Computed values

Task: estimate the DFT-r2SCAN result for Ca4IrSn (space group C2/c).
Answer: free-carrier plasma energy without interband screening 1.97 eV, smallest eigenvalue of the unscreened plasma frequency tensor 1.81 eV, energy of the lowest plasmon mode 10.71 eV, solar absorptance at zero transmittance 52 %, daylight transmission at 10 nm thickness 33 % and bandwidth of hyperbolic dispersion 0.00 eV

Task: estimate the r2SCAN+rVV10 result for monoclinic C$_6$H$_8$CuIN$_2$ (space group P2$_1$/c, monoclinic) (remark: elastically unstable).
Answer: 46 component of the elastic stiffness tensor in Voigt notation -3.0 GPa

Q: What does DFT-r2SCAN give for rhombohedral ordered Ba$_{0.75}$Sr$_{0.25}$Pt$_2$ (space group R3m, rhombohedral)?
A: The spectral reflectance R(λ) at 450 nm is 45 %, the spectral reflectance R(λ) at 550 nm is 63 %, the spectral reflectance R(λ) at 633 nm is 58 % and the spectral reflectance R(λ) at 650 nm is 57 %.

Q: What does DFT-r2SCAN give for orthorhombic NbScC (space group Pmmn, orthorhombic)?
A: The electronic DOS at the Fermi energy is 0.30 per eV per atom.

Q: What does DFT-r2SCAN give for Sc4GeC2S (space group P-6m2) (remark: metallic, and in good metals electrons carry most of the heat)?
A: The ratio of bulk modulus to shear modulus is 1.39, the longitudinal speed of sound is 7.66 km/s, the transverse sound velocity is 4.64 km/s, the average sound velocity is 5.13 km/s, the T$_D$ is 605 K and the minimum lattice thermal conductivity is 1.5 W m-1 K-1.

Q: What does r2SCAN+U give for Li6CuB4O10 (space group P-1)?
A: The E$_{VBM}$ − E$_{VBM}$(opposite spin) is 0.79 eV and the spin splitting between the conduction band edges is 2.58 eV.

Q: What does r2SCAN+U+rVV10 give for TiBr3 (space group P-1)?
A: The E$_{VBM}$ − E$_{VBM}$(opposite spin) is 0.98 eV and the spin splitting between the conduction band edges is 0.60 eV.

Task: estimate the DFT-r2SCAN result for cubic BiAuPdRh (space group F-43m, cubic).
Answer: shortest Pd–Au distance 2.85 Å, shortest Rh–Au distance 2.85 Å and shortest Rh–Bi distance 2.85 Å

Q: What does r2SCAN+rVV10 give for triclinic C$_{10}$H$_8$N$_2$Se (space group P-1, triclinic)?
A: The hole mass m$_h$ at 17° off the b-axis is 2.2 mₑ, the m$_h$* (25° from a) is 5.2 mₑ and the hole effective mass at 4° from the normal to the ab plane is 27 mₑ.

Task: estimate the DFT-r2SCAN result for monoclinic ordered LaGe$_{0.25}$Si$_{0.75}$ (space group Cm, monoclinic).
Answer: electric field gradient V$_{zz}$ at Ge -10.0 ×10²¹ V/m², η of the EFG at Ge 0.62, Ge NQCC (absolute value) 47.6 MHz and highest zero-field quadrupole resonance frequency of the Ge nuclei 7.69 MHz

Q: What does DFT-r2SCAN give for hexagonal Ga$_3$ZnTi$_5$ (space group P6$_3$/mcm, hexagonal)?
A: The electric field gradient V$_{zz}$ at Zn is -1.47 ×10²¹ V/m², the η of the EFG at Zn is 0.00, the Zn NQCC (absolute value) is 4.32 MHz, the highest zero-field quadrupole resonance frequency of the Zn nuclei is 1.30 MHz, the electric field gradient V$_{zz}$ at Ga is -5.30 ×10²¹ V/m² and the η of the EFG at Ga is 0.16.

Q: What does DFT-r2SCAN give for monoclinic Ag$_5$Ca$_4$Si$_3$ (space group Cm, monoclinic)?
A: The calculated band-gap energy is 0.00 eV.